Compound; System; Theory; Smallest harmonic vibrational wavenumber ν̃_min [cm⁻¹]
gaseous Ga(Me)3; from the crystal with space group C2/c, 8 formula units per primitive cell; rev-vdW-DF2; 14
gaseous Fe(C8H14NO)2 (C8H14NO has SMILES CC([O-])=CC(C)=NC(C)C); from the crystal with space group Iba2, 4 formula units per primitive cell; rev-vdW-DF2; 37